Calculated properties

At the r2SCAN meta-GGA level, the CoSi–InGaAs2(110) interface shows an interface energy of 1.67 J/m^2.